{"formula": "silver at the Σ9 (114)[11̄0] symmetric tilt grain boundary in bcc molybdenum", "case": "most favorable segregation site, 1 solute per 0.84 nm²", "xc": "r²SCAN", "distance from the Ag solute to the nearest Mo atom [angstrom]": 2.78, "net atomic charge of the Ag solute (Bader) [e]": -0.34, "Voronoi cell volume of the Ag solute [Å3]": 19.9}